formula, case, theory, remark, electronic energy of reaction [eV], "ΔG_rxn (200 °C, each gas at 1 bar) [eV]", "ΔG_rxn (300 °C, each gas at 1 bar) [eV]", "ΔG_rxn (400 °C, each gas at 1 bar) [eV]"
reaction Zr(N(CH3)2)4(g) + 2 SiH3N(CH3)2(g) → ZrSi2(s) + 6 CH3NCH2(g) + 6 H2(g), -, optB88-vdW//rev-vdW-DF2, "this method missed its lab check, putting depositions too far uphill", 7.49, 0.80, -0.36, -1.53
reaction Ru(dmpd)2(g) + 8 O3(g) → Ru(s) + 10 CO2(g) + 4 CO(g) + 11 H2(g), "dmpd: 2,4-dimethylpentadienyl", rev-vdW-DF2, "this method missed its lab check, putting depositions too far uphill", -51.90, -63.94, -66.05, -68.17
the reaction Sc(N(CH3)2)3(g) + SiH2Cl2(g) → ScSi(s) + 3 CH3NCH2(g) + 3/2 H2(g) + 2 HCl(g), -, optB88-vdW//rev-vdW-DF2, "this method missed its lab check, putting depositions too far uphill", 4.43, 1.06, 0.47, -0.13
reaction Ni(Me-amd)2(g) + 2 N2H4(g) → Ni(s) + 8 HCN(g) + 9 H2(g), "Me-amd: N,N'-dimethylacetamidinate", r2SCAN+rVV10//rev-vdW-DF2, "this method missed its lab check, putting depositions too far uphill", 12.89, 1.18, -0.75, -2.69
reaction 1/2 [Cu(iPr-amd)]2(g) + 1/2 N2O(g) → Cu(s) + CH3CH(CH3)NC(CH3)NC(CH3)CH3(g) + 1/2 N2(g) + 1/2 H2O(g), "iPr-amd: N,N'-diisopropylacetamidinate", RPBE//rev-vdW-DF2, "this method missed its lab check, putting depositions too far uphill", -1.16, -2.19, -2.39, -2.58
reaction Ti(N(CH3)2)3Cp(g) + 8 Al(CH3)2Cl(g) + 9/2 H2(g) → Al3Ti(s) + AlCp(g) + 4 Al(CH3)Cl2(g) + 3 HCN(g) + 15 CH4(g), -, r2SCAN+rVV10//rev-vdW-DF2, "this method missed its lab check, putting depositions too far uphill", -1.91, -6.73, -7.77, -8.76
overall reaction CoH(PF3)4(g) + 2SiCl4(g) + (7/2)H2(g) = CoSi2(s) + 4PF3(g) + 8HCl(g), -, optB88-vdW//rev-vdW-DF2, "this method missed its lab check, putting depositions too far uphill", 7.09, 2.60, 1.72, 0.86